Calculated properties

Formula & System & Theory & Remark & Result \\
\hline
α-cristobalite SiO2(101) with 4.9 single silanols per nm² & N atom (in C12H34HfN4; bonded to H, 2 C and Hf; donating an H bond to O; N-C 1.48 Å, N-Hf 2.30 Å) of reacted Hf(NEtMe)4 (turned into C12H34HfN4 (with H2 from the slab, on O)), coverage 0.61 per nm² & r2SCAN+rVV10 & other products may be lower & bond length N-H 1.06 Å; hydrogen-bond length from H to its acceptor (donated to O) 1.64 Å; height above the adsorbate-free surface's top heavy atom 1.8 Å \\
β-Si3N4(0001) with 6.0 NH2 and 6.0 NH per nm² & N atom (bonded to H, and to N of the surface; accepting 2 H bonds from N) of intact adsorbed NH, coverage 0.67 per nm² & r2SCAN+rVV10 & at best metastable, as a reacted form is lower & bond length N-H 1.02 Å; bond length N-N (to the surface) 1.46 Å; shortest hydrogen-bond length from H to its acceptor (accepted from N) 1.77 Å; height above the adsorbate-free surface's top heavy atom 0.4 Å \\
bare Ru(0001) & N atom (in C5H16NSi2; bonded to H and 2 Si, and to Ru of the surface) of reacted SiMe3(NHSiMe3) (split into C5H16NSi2 (on Ru) and CH3 (on Ru)), coverage 0.99 per nm² & r2SCAN+rVV10 & other products may be lower & bond length N-H 1.02 Å; shortest bond length N-Si 1.78 Å; longest bond length N-Si 1.81 Å; bond length N-Ru (to the surface) 2.24 Å; height above the adsorbate-free surface's top heavy atom 2.3 Å \\